DFT results

Task: estimate the r2SCAN result for Fe3Zn5 (Cmmm).
Answer: formation energy -0.01 eV per atom

Task: estimate the r²SCAN+rVV10 result for Ag2InTe3 (Cc).
Answer: formation energy -0.18 eV per atom